Simulation summary

formula & case & theory & remark & result \\
\hline
Ce-for-Zn substitution at the (21-30) 180° domain wall of wurtzite-structure ZnO & IDB*-type boundary kinked every 2½ cells, advancing by displacement of its kinks, defect in the +2 charge state, 89 Å² of wall per defect & PBEsol on r2SCAN+rVV10 geometries & not checked against measurements; one structure has almost no gap; uncorrected for its images' field, which can attract the wall & migration barrier for the domain-wall step through the defect, easier direction 0.075 eV; ΔE‡ of the domain-wall step through the defect, harder direction 0.076 eV; highest overall energy barrier for domain-wall motion past the defect in the easier direction 0.753 eV; overall barrier to wall passage through the defect, higher-barrier direction 0.757 eV \\
phosphorus substituted on the hafnium site at the 180° domain wall on (010) in ferroelectric Pca2_1 Hf0.5Zr0.5O2 & wall: locally Pbca with tetragonal pattern reversed and polar layers in register, cation order: alternating planes along c, charge: +1, defect position: (0, 0, 0) in nonpolar parent cell, wall area per defect: 53 Å², wall motion: O crosses cation plane & PBEsol on r2SCAN+rVV10 geometries & not checked against measurements; the defect partly reverses its neighbours; a lower path may be missing; uncorrected for its images' field, which can attract the wall & migration barrier for the domain-wall step through the defect, easier direction 0.823 eV; ΔE‡ of the domain-wall step through the defect, harder direction 1.041 eV; highest overall energy barrier for domain-wall motion past the defect in the easier direction 1.423 eV; overall barrier to wall passage through the defect, higher-barrier direction 1.423 eV \\
tantalum substituted on the hafnium site at the 180° domain wall on (100) in ferroelectric Pca2_1 HfO2 & tetragonal-reversed, polar-in-register wall, charge +1, position (0, 0, 0) of the non-polar parent unit cell, one defect every 51 Å² of wall, wall advancing by O crossing the cation plane & r2SCAN on r2SCAN+rVV10 geometries & not checked against measurements; a well on the path isn't counted; uncorrected for its images' field, which can attract the wall & migration barrier for the domain-wall step through the defect, easier direction 0.147 eV; ΔE‡ of the domain-wall step through the defect, harder direction 0.220 eV; highest overall energy barrier for domain-wall motion past the defect in the easier direction 0.166 eV; overall barrier to wall passage through the defect, higher-barrier direction 0.220 eV \\
aluminum substituted on the zirconium site at the 180° domain wall on (010) in ferroelectric Pca2_1 ZrO2 & no sign change of the tetragonal X2⁻ mode, polar layers in register, net charge -1, defect at fractional position (0, 0, 0) of the nonpolar parent, wall area 54 Å² per defect, wall migration by the shift-inside path (O stays in its cation tetrahedron) & LDA on r2SCAN+rVV10 geometries & not checked against measurements; the wall slides freely from some places; uncorrected for its images' field, which can attract the wall; may be far too low, as this method favours a form midway through the step & migration barrier for the domain-wall step through the defect, easier direction 0.090 eV; ΔE‡ of the domain-wall step through the defect, harder direction 0.234 eV \\
F in place of O at the 180° domain wall on (100) in tetragonal BaTiO3 & with a and b clamped to SrTiO3, charge +1, defect at (0.5, 0.5, 0) of the non-polar parent's cell, one defect per 65 Å² of wall, wall moving held flat & r2SCAN on r2SCAN+rVV10 geometries & not checked against measurements; the defect partly reverses its neighbours; uncorrected for its images' field, which can attract the wall & migration barrier for the domain-wall step through the defect, easier direction 0.165 eV; ΔE‡ of the domain-wall step through the defect, harder direction 0.165 eV; highest overall energy barrier for domain-wall motion past the defect in the easier direction 0.368 eV; overall barrier to wall passage through the defect, higher-barrier direction 0.368 eV \\
Ba-for-Al substitution at the (11-20) 180° domain wall of wurtzite-structure AlN & a-plane (armchair) inversion domain boundary, q = -1, one defect in every 107 Å² of boundary, no bowing during motion & r2SCAN on r2SCAN+rVV10 geometries & not checked against measurements; uncorrected for its images' field, which can attract the wall & migration barrier for the domain-wall step through the defect, easier direction 2.125 eV; ΔE‡ of the domain-wall step through the defect, harder direction 2.126 eV; highest overall energy barrier for domain-wall motion past the defect in the easier direction 2.539 eV; overall barrier to wall passage through the defect, higher-barrier direction 2.539 eV \\
silicon substituted on the hafnium site at the 180° domain wall on (010) in ferroelectric Pca2_1 Hf0.5Zr0.5O2 & tetragonal-preserving, in-register wall, planar cation ordering alternating along c, -2% biaxial strain normal to the polar direction, q=0, defect at (0, 0, 0) in non-polar parent coordinates, wall area per defect 53 Å², wall migration with each O confined to its cation tetrahedron & LDA on r2SCAN+rVV10 geometries & not checked against measurements; the wall slides freely from some places; may be far too low, as this method favours a form midway through the step & migration barrier for the domain-wall step through the defect, easier direction 0.101 eV; ΔE‡ of the domain-wall step through the defect, harder direction 0.364 eV \\
Sc in place of Zr at the 180° domain wall on (010) in polar orthorhombic (Pca21) ZrO2 & with the tetragonal pattern reversed and the polar layers in register, which is locally Pbca, charge -1, defect at (0, 0, 0) of the non-polar parent's cell, one defect per 54 Å² of wall, wall moving with oxygen crossing the cation plane & r2SCAN on r2SCAN+rVV10 geometries & not checked against measurements; uncorrected for its images' field, which can attract the wall & migration barrier for the domain-wall step through the defect, easier direction 0.731 eV; ΔE‡ of the domain-wall step through the defect, harder direction 0.735 eV; highest overall energy barrier for domain-wall motion past the defect in the easier direction 0.731 eV; overall barrier to wall passage through the defect, higher-barrier direction 0.735 eV \\
yttrium substituted on the hafnium site at the 180° domain wall on (010) in ferroelectric Pca2_1 Hf0.5Zr0.5O2 & tetragonal-preserving, in-register wall, planar cation ordering alternating along c, -2% biaxial strain normal to the polar direction, q=-1, defect at (0, 0, 0) in non-polar parent coordinates, wall area per defect 53 Å², wall migration with each O confined to its cation tetrahedron & LDA on r2SCAN+rVV10 geometries & not checked against measurements; the wall slides freely from some places; no true barrier, as the top lies below an end in this method; uncorrected for its images' field, which can attract the wall; may be far too low, as this method favours a form midway through the step & migration barrier for the domain-wall step through the defect, easier direction -0.051 eV \\
oxygen vacancy point defect sitting on the 180° wall between polar domains, wall plane (11-20), in ZnO with the wurtzite (B4) structure & a-plane (armchair) inversion domain boundary, q = 0, one defect in every 116 Å² of boundary, no bowing during motion & r2SCAN+rVV10 & not checked against measurements & migration barrier for the domain-wall step through the defect, easier direction 0.939 eV; ΔE‡ of the domain-wall step through the defect, harder direction 0.939 eV; highest overall energy barrier for domain-wall motion past the defect in the easier direction 1.072 eV; overall barrier to wall passage through the defect, higher-barrier direction 1.072 eV; barrier to domain-wall motion in the defect-free reference, same wall area 0.975 eV \\
silicon substituted on the hafnium site at the 180° domain wall on (010) in ferroelectric Pca2_1 HfO2 & with the tetragonal pattern reversed and the polar layers in register, which is locally Pbca, at -2% biaxial strain across the polar axis, charge 0, defect at (0, 0, 0) of the non-polar parent's cell, one defect per 52 Å² of wall, wall moving with oxygen crossing the cation plane & r2SCAN+rVV10 & not checked against measurements; a lower path may be missing & migration barrier for the domain-wall step through the defect, easier direction 0.368 eV; ΔE‡ of the domain-wall step through the defect, harder direction 0.757 eV; highest overall energy barrier for domain-wall motion past the defect in the easier direction 1.086 eV; overall barrier to wall passage through the defect, higher-barrier direction 1.101 eV \\
Ca-for-Zn substitution at the (21-30) 180° domain wall of wurtzite-structure ZnO & IDB*-type boundary kinked every 2½ cells, advancing by displacement of its kinks, defect in the 0 charge state, 89 Å² of wall per defect & HSE06 on r2SCAN+rVV10 geometries & not checked against measurements & migration barrier for the domain-wall step through the defect, easier direction 0.377 eV; ΔE‡ of the domain-wall step through the defect, harder direction 0.383 eV; highest overall energy barrier for domain-wall motion past the defect in the easier direction 0.591 eV; overall barrier to wall passage through the defect, higher-barrier direction 0.622 eV; barrier to domain-wall motion in the defect-free reference, same wall area 0.486 eV \\
P-for-N substitution at the (10-10) 180° domain wall of wurtzite-structure AlN & zigzag IDB*, defect charge 0 e, 1 defect/185 Å² of domain wall, wall constrained to stay flat while moving & HSE06 on r2SCAN+rVV10 geometries & not checked against measurements & migration barrier for the domain-wall step through the defect, easier direction 5.874 eV; ΔE‡ of the domain-wall step through the defect, harder direction 5.933 eV; highest overall energy barrier for domain-wall motion past the defect in the easier direction 6.030 eV; overall barrier to wall passage through the defect, higher-barrier direction 6.070 eV; barrier to domain-wall motion in the defect-free reference, same wall area 5.947 eV \\
zirconium substituted on the hafnium site at the 180° domain wall on (010) in ferroelectric Pca2_1 HfO2 & no sign change of the tetragonal X2⁻ mode, polar layers in register, net charge 0, defect at fractional position (0, 0, 0) of the nonpolar parent, wall area 53 Å² per defect, wall migration by the shift-inside path (O stays in its cation tetrahedron) & LDA on r2SCAN+rVV10 geometries & not checked against measurements; may be far too low, as this method favours a form midway through the step & migration barrier for the domain-wall step through the defect, easier direction 0.150 eV; ΔE‡ of the domain-wall step through the defect, harder direction 0.185 eV; barrier to domain-wall motion in the defect-free reference, same wall area 0.191 eV \\
nitrogen vacancy point defect sitting on the 180° wall between polar domains, wall plane (11-20), in GaN with the wurtzite (B4) structure & a-plane (armchair) inversion domain boundary, q = +1, one defect in every 114 Å² of boundary, no bowing during motion & PBEsol on r2SCAN+rVV10 geometries & not checked against measurements; uncorrected for its images' field, which can attract the wall & migration barrier for the domain-wall step through the defect, easier direction 1.895 eV; ΔE‡ of the domain-wall step through the defect, harder direction 1.895 eV; highest overall energy barrier for domain-wall motion past the defect in the easier direction 2.458 eV; overall barrier to wall passage through the defect, higher-barrier direction 2.459 eV \\